Computed values

r2SCAN+rVV10 gives MoCl5 adsorbed on a full inhibitor layer of acetic acid (bound by AcOH → C2H3O* + O* + ½ H2; 3.9 per nm²), less one molecule per cell, on Mo (110), bare (1.54 nm² cell) a shortest distance from the molecule's Cl to the surface's Mo of 2.54 Å, a shortest distance from the molecule's Mo to an inhibitor's O of 2.09 Å, a height of the precursor's Mo above the undisturbed layer's top heavy atom of 0.0 Å and a net Bader charge of the adsorbed molecule of -1.25 e.
r2SCAN+rVV10 gives layered hexagonal Al0.75Sc0.25N doped with 4.17 cat% La, held flat (stress-free, one quasi-random Al34Sc12La2N48 cell) (remark: not checked against measurements) a lattice constant a of 3.442 Å and a lattice constant c of 4.324 Å.
r2SCAN gives an O atom (bonded to 3 In; 3.00 Å from the defect) (the higher in coupling of 2 such) at an O vacancy (charge 0; the missing O was bonded to 3 In and 1 Zn; nearest metals Zn at 1.6 Å, In at 2.0 Å, In at 2.2 Å, In at 2.4 Å and In at 3.6 Å) in amorphous 5:1:3 indium-gallium-zinc oxide (remark: such values missed their lab check; a learned potential made the glass; it may ionize in a larger cell) a quadrupole coupling C_Q of ¹⁷O of 4.67 MHz and a field-gradient asymmetry η of 0.22.
r2SCAN+rVV10 predicts that the band of the Si-O stretch of OH bonded to Si (mixed with the bend of OH bonded to Si; motion of the slab's own bonds; 3 modes per cell) at the reacting site before the step O-H* + SiMe2(NMe2)2 → O-SiMe(NMe2)2* + CH4 on α-cristobalite SiO2(101) with 4.9 single silanols per nm² (1.6 nm² cell) (remark: not checked against measurements) has an infrared intensity (per cell, field normal to the surface) of 300 km/mol.
r2SCAN+rVV10 predicts that isopropoxodimethylaluminium adsorbed on a full inhibitor layer of aniline (bound by aniline + OH* → C6H6N* + H2O; 4.5 per nm²), less one molecule per cell, on amorphous Al2O3 with 7.2 OH per nm² (1.11 nm² cell) (remark: one patch of a glass that a learned potential made; the slab has a lower form) has a shortest distance from the molecule's Al to an inhibitor's N of 2.05 Å, a height of the precursor's Al above the undisturbed layer's top heavy atom of -2.0 Å and a net Bader charge of the adsorbed molecule of 0.00 e.
PBEsol + a wind-force scattering model gives the hop of a host Pd atom into an adjacent Pd vacancy in PdSi (No. 62) (2.91 Å jump with fractional vector -0.01, -0.5, -0.38) (remark: the same calculation in r2SCAN missed its lab check; its sign is often wrong in transition metals) an electron-wind coefficient K, the wind's effective charge times the resistivity (negative if pushed along the electron flow) (current along the jump) of -257 μΩ cm.
ωB97M-V/C-PCM//B3LYP-D4 predicts that H3PO4 attack on a Ge(OH)3-OGe(OH)3 cluster representing GeO2 with Ge–O bond rupture in aqueous medium (3 further explicit waters, etchant at 1 mol/L, associative path) (remark: this method missed its lab check) has a Gibbs energy barrier at 25 °C (largest rise from the reactants or any minimum reached first) of 40.3 kJ/mol and a log10 of the Eyring rate per bond in s⁻¹ (25 °C, 1 mol/L of etchant) of 5.7.
HSE06-D3(BJ)//r2SCAN+rVV10 gives an inhibitor layer of acetylacetone (enol) (bound by Hacac + OH* → C5H7O2* + H2O) on OH-terminated amorphous TiO2 (4.1 OH nm⁻²) (1.46 nm² cell) (remark: r2SCAN+rVV10 missed its lab check on layers' densities and losses; one patch of a glass that a learned potential made; sensitive to the site) a reaction energy per added molecule (from 0 to 0.7 per nm²) of -1.08 eV, a reaction energy per added molecule (from 0.7 to 1.4 per nm²) of -0.62 eV, a reaction energy per added molecule (from 1.4 to 2 per nm²) of -0.16 eV and a reaction energy per added molecule (from 2 to 2.7 per nm²) of 0.18 eV.
rev-vdW-DF2 predicts that CH on Te's site in free-standing monolayer 2H-MoTe2 (remark: a carrier spreads over the cell; such values missed their lab check) has a transition level above valence band (+1/0) of -0.57 eV, a transition level below conduction band (+1/0) of 1.68 eV, a transition level relative to the vacuum level (+1/0) of -5.65 eV, a transition level above valence band (0/-1) of 0.31 eV, a transition level below conduction band (0/-1) of 0.80 eV and a transition level relative to the vacuum level (0/-1) of -4.77 eV.
HSE06 on r2SCAN+rVV10 geometries gives a free-standing (001) film of 2 cation layers cut from polar orthorhombic (Pca21) HfO2 (polar axis c, with 2 H2O taken up on each face per 26 Å² cell, faces named by its polarization as cut) (remark: not checked against measurements; the film left that phase as it relaxed, and what it became depends on the search; sensitive to the arrangement of H; the k-mesh can miss a band edge) an ionisation energy (polarization's positive face) of 5.75 eV, an ionisation energy (polarization's negative face) of 5.75 eV, an electron affinity (polarization's positive face) of 0.71 eV, an electron affinity (polarization's negative face) of 0.71 eV and a computed band gap (counting any surface states) of 5.04 eV.
r2SCAN predicts that an O atom (bonded to 4 In at 2.10 to 2.23 Å) (the lower in coupling of 2 such) in amorphous In2O3 (defect-free, quenched sample 2) (remark: such values missed their lab check; a learned potential made the glass) has a quadrupole coupling C_Q of ¹⁷O of -2.92 MHz and a field-gradient asymmetry η of 0.62.
transition-state theory on rev-vdW-DF2//r2SCAN+rVV10 predicts that the reaction O-ZnEt* + H2O → O-Zn(OH)* + C2H6 (co-reactant's ligand exchange; following O-H* + ZnEt2 → O-ZnEt* + C2H6; the grafted Zn is bonded to two O of the surface) on amorphous InGaZnO4 with a surface OH concentration of 6.9 per nm² (1.16 nm² cell) (remark: r2SCAN+rVV10 missed its lab check on barriers; one patch of a glass that a learned potential made; the barrier may be largely the molecule's release from another site) has a log10 of the rate constant of crossing the barrier in s⁻¹ (from the adsorbed state, 300 °C) of 0.4 and a log10 of the rate constant of crossing the barrier in s⁻¹ (from the adsorbed state, 400 °C) of 2.1.
PBE0-D3(BJ)//ωB97X-D3(BJ) gives the gas-phase dissociation ZnH(OiPr) → ZnH + OiPr (remark: not checked against measurements) a bond dissociation energy at 0 K of 3.59 eV.
RPBE gives the symmetrical tilt grain boundary (30-34)[1-210] in hcp zirconium (remark: not checked against measurements; may depend on the cell's size) a work of separation of 2.53 J/m².
RPBE at r2SCAN's lattice predicts that a boron-for-aluminum substitution (B_Al) in AlN (charge 0, C3v symmetry, atom: the defect's B, with 4 N as neighbours) has a single-atom (Einstein) wavenumber (stiffest axis, with all other atoms held) of 645 cm-1.
HSE06 on r2SCAN+rVV10 geometries predicts that a Pca2_1 Hf0.5Zr0.5O2 (010) slab in vacuum (6 cation layers) (polar axis c, Hf and Zr in alternate planes, with 2 HCl taken up on each face per 27 Å² cell) (remark: not checked against measurements; sensitive to the arrangement of H; the k-mesh can miss a band edge) has an electron affinity (from the bulk band edge, mean of both faces) of 3.81 eV.
RPBE + dilute-defect thermodynamics gives interstitial Ni in NiSi (Pnma) (remark: not checked against measurements) an effective formation energy at low temperature (stoichiometric crystal) of 1.26 eV.
B2GP-PLYP-D3(BJ)//ωB97X-D3(BJ) gives the gas-phase dissociative ionization e⁻ + Hf(MeCp)2Me(OMe) → Hf(MeCp)2Me⁺ + OCH3 + 2 e⁻ (remark: not checked against measurements) a thermochemical threshold energy at 0 K of 10.14 eV.
transition-state theory on HSE06-D3(BJ)//r2SCAN+rVV10 with a ωB97M-V cluster correction gives the reaction Si2H6(g) → SiH3* + SiH3* (dissociative adsorption) at the two atoms of one dimer (bare Si and bare Si) on otherwise Br-covered Si(001) with a (2×1) reconstruction (2.36 nm² cell) (remark: r2SCAN+rVV10 missed its lab check on barriers) a log10 of the rate constant of crossing the barrier in s⁻¹ (from the adsorbed state, 800 °C) of 8.2 and a log10 of the rate constant of crossing the barrier in s⁻¹ (from the adsorbed state, 1000 °C) of 8.8.
ωB97M-V//ωB97X-D3(BJ) gives the gas-phase dissociation InMe(nPr)⁻ → InMe⁻ + nPr (remark: not checked against measurements) a dissociation energy at 0 K of 2.07 eV.
r2SCAN+rVV10 on r2SCAN geometries gives amorphous SiO2 (densified) containing one interstitial Al atom (charge 0, mean over cells) (remark: not checked against measurements; the glass is a bond-switching model) a barrier to migrate 10 Å from its lowest site of 2.87 eV.
harmonic transition-state theory on rev-vdW-DF2 gives the reaction Ta(NH3)I2* → TaI2* + NH3* on N-terminated ε-TaN(10-11) (remark: this method missed its lab check on barriers) a log10 of the forward rate constant in s⁻¹ (200 °C) of 1.7, a log10 of the forward rate constant in s⁻¹ (300 °C) of 3.9, a log10 of the forward rate constant in s⁻¹ (400 °C) of 5.4 and a log10 of the backward rate constant in s⁻¹ (300 °C, per site at unit coverages) of 2.0.
a collision-limit estimate on ωB97M(2)//PBE0-D3(BJ) gives the gas-phase reaction Ni(Me-amd)2 → Ni(Me-amd) + Me-amd (Me-amd: N,N'-dimethylacetamidinato) (remark: not checked against measurements) a log10 of an upper bound on the high-pressure rate constant in s⁻¹ (200 °C) of -22.1, a log10 of an upper bound on the high-pressure rate constant in s⁻¹ (300 °C) of -14.5 and a log10 of an upper bound on the high-pressure rate constant in s⁻¹ (400 °C) of -9.1.
r2SCAN+rVV10 predicts that CH4 adsorbed on hydroxylated wurtzite ZnO(10-10), with 3.0 terminal OH, 3.0 bridging OH and 3.0 H2O per nm² (coverage 0.75 per nm², intact) has a net Bader charge on the adsorbate of 0.00 e and a vacuum level shift on adsorption of -0.03 eV.
CCSD(T)//PBE0-D3(BJ) predicts that the gas-phase reaction LaCp2(NEtMe) → LaCp2 + NEtMe (remark: not checked against measurements; a large T1 diagnostic) has a bond dissociation enthalpy at 298 K of 346.4 kJ/mol.
RPBE predicts that Cu (No. 225) (in tension along [100], other stresses relaxed) (remark: past the first instability in r2SCAN) has a true tensile stress (at 25% tensile strain) of 19.4 GPa, a true tensile stress (at 27.5% tensile strain) of 20.3 GPa, a true tensile stress (at 30% tensile strain) of 21.0 GPa, a true tensile stress (at 32.5% tensile strain) of 21.4 GPa, a true tensile stress (at 35% tensile strain) of 21.6 GPa and a true tensile stress (at 37.5% tensile strain) of 21.6 GPa.
r2SCAN predicts that the symmetrical tilt grain boundary (11-26)[1-100] in hcp osmium (remark: not checked against measurements) has a work of separation to the crystal's plain, relaxed faces of 5.66 J/m² and a work of cleaving the perfect crystal on the boundary's planes of 8.07 J/m².
HSE06 gives wurtzite AlN with Hf on 8.33% of the cation sites and C on 8.33% of the anion sites (stress-free, one quasi-random Al44Hf4C4N44 cell, single domain) (remark: not checked against measurements) a piezoelectric constant e33 of 2.14 C/m², a piezoelectric constant e31 of -0.69 C/m², a piezoelectric constant e15 of -0.24 C/m² and a piezoelectric constant e31,f of a clamped film of -1.39 C/m².
LAK ΔSCF on r2SCAN geometries predicts that an N atom (bonded to 5 Ti at 2.06 to 2.15 Å; 3.1 Å from the defect's centre; in the electrode's outer plane) at F on O's site (1.9 Å into the amorphous HfO2 from the electrode's outer plane) in a stack of amorphous HfO2 capacitor with TiN(001) electrodes and 5.2 excess O atoms per nm² (remark: atoms' shifts narrowly missed their lab check; one small model of the interface; the stack has a lower, rebuilt form) has a core-level N 1s binding-energy shift (relative to the same atom without the defect) of 0.12 eV.
HSE06+rVV10 on r2SCAN+rVV10 geometries gives Pd single atom on free-standing 1L 1H-MoS2 with an opposite-face S divacancy at minimum separation, at 2% biaxial tensile strain (remark: not checked against measurements) a barrier to pass through the sheet from where it lands of 2.38 eV.
ωB97X-D3(BJ) predicts that the transition state of the gas-phase protolysis WH2Cp2 + CH3OH → WH2(CH3O)Cp + CpH (singlet path) has a W-C distance (breaking bond) of 2.14 Å, a W-C Mayer bond order (breaking bond) of 2.17, a H-O distance (breaking bond) of 1.24 Å, a H-O Mayer bond order (breaking bond) of 0.39, a W-O distance (forming bond) of 2.10 Å and a W-O Mayer bond order (forming bond) of 0.58.
r2SCAN+rVV10//rev-vdW-DF2 predicts that the reaction HCl* → Cl* + H* on Al-terminated θ-CuAl2(001) precovered with 5.5 Cl per nm² (1.46 nm² cell) (remark: the same calculation in rev-vdW-DF2 missed its lab check on clean surfaces' barriers; the clean surface's value is doubtful) has an energy of the transition state less that on the clean surface, both relative to the gas of 0.37 eV.